PBE0-D3(BJ) predicts that the gas-phase reaction MoF5(NHtBu) → MoF5 + NHtBu (remark: not checked against measurements) has a bond dissociation enthalpy at 298 K of 204.4 kJ/mol and a reaction entropy at 298 K and 1 bar of 211 J/(mol K).
CCSD(T)//PBE0-D3(BJ) gives the gas-phase reaction Co(acac)(C4H6) → Co(acac) + butadiene (C4H6: butadiene, acac: acetylacetonato) (remark: not checked against measurements; a ground state's spin is unsure; a large T1 diagnostic; the program warned about an electronic state) a bond dissociation enthalpy at 298 K of 253.9 kJ/mol.
CCSD(T)//PBE0-D3(BJ) gives the gas-phase reaction RhCp(CO)(PEt3) → RhCp(CO) + PEt3 (remark: not checked against measurements; a ground state's spin is unsure) a bond dissociation enthalpy at 298 K of 271.4 kJ/mol.
CCSD(T)//PBE0-D3(BJ) predicts that the gas-phase reaction IrCp(CO)(PMe3) → IrCp(CO) + PMe3 (remark: not checked against measurements; a ground state's spin is unsure) has a bond dissociation enthalpy at 298 K of 311.6 kJ/mol.
PBE0-D3(BJ) gives the gas-phase reaction Cu(hfac)2(CO) → Cu(hfac)2 + CO (hfac: hexafluoroacetylacetonato) (remark: this method missed its lab check; a ligand is only loosely held) a bond dissociation enthalpy at 298 K of 14.5 kJ/mol and a reaction entropy at 298 K and 1 bar of 112 J/(mol K).
PBE0-D3(BJ) predicts that the gas-phase reaction ZrCl2(NMe2)2 → ZrCl(NMe2)2 + Cl (remark: not checked against measurements) has a bond dissociation enthalpy at 298 K of 500.4 kJ/mol and a reaction entropy at 298 K and 1 bar of 128 J/(mol K).
r2SCAN-D4//PBE0-D3(BJ) predicts that the gas-phase reaction SiMe3(OSiH3) → SiMe2(OSiH3) + Me has a bond dissociation enthalpy at 298 K of 363.5 kJ/mol.
CCSD(T)//PBE0-D3(BJ) predicts that the gas-phase reaction Mn(allyl)2 → Mn(allyl) + allyl (remark: not checked against measurements; a ground state's spin is unsure; a large T1 diagnostic; the program warned about an electronic state) has a bond dissociation enthalpy at 298 K of 217.4 kJ/mol.
r2SCAN-D4//PBE0-D3(BJ) predicts that the gas-phase reaction CoCp(C2H4)2 → CoCp(C2H4) + C2H4 (remark: this method missed its lab check) has a bond dissociation enthalpy at 298 K of 107.2 kJ/mol.
PBE0-D3(BJ) gives the gas-phase reaction YCl2(OSiMe3) → YCl2 + OSiMe3 (remark: not checked against measurements) a bond dissociation enthalpy at 298 K of 543.7 kJ/mol and a reaction entropy at 298 K and 1 bar of 160 J/(mol K).
r2SCAN-D4//PBE0-D3(BJ) predicts that the gas-phase reaction ZrCl3(NCO) → ZrCl3 + NCO (remark: not checked against measurements) has a bond dissociation enthalpy at 298 K of 481.0 kJ/mol.
ωB97M(2)//PBE0-D3(BJ) gives the gas-phase reaction GeCl4(NH3) → GeCl4 + NH3 (remark: not checked against measurements) a bond dissociation enthalpy at 298 K of 12.7 kJ/mol.
ωB97M-V//PBE0-D3(BJ) predicts that the gas-phase reaction Hf(NMe2)3(OH) → Hf(NMe2)2(OH) + NMe2 (remark: not checked against measurements) has a bond dissociation enthalpy at 298 K of 389.5 kJ/mol, a Gibbs energy of reaction at 298 K and 1 bar of 335 kJ/mol, a Gibbs energy of reaction at 500 K and 1 bar of 297 kJ/mol and a Gibbs energy of reaction at 700 K and 1 bar of 259 kJ/mol.
r2SCAN-D4//PBE0-D3(BJ) predicts that the gas-phase reaction CF2 → CF + F has a bond dissociation enthalpy at 298 K of 513.2 kJ/mol.
PBE0-D3(BJ) gives the gas-phase reaction GeCl3(acac) → GeCl2(acac) + Cl (acac: acetylacetonato) a bond dissociation enthalpy at 298 K of 329.3 kJ/mol and a reaction entropy at 298 K and 1 bar of 141 J/(mol K).
ωB97M(2)//PBE0-D3(BJ) predicts that the gas-phase reaction WBr → W + Br (remark: a ground state's spin is unsure) has a bond dissociation enthalpy at 298 K of 357.6 kJ/mol.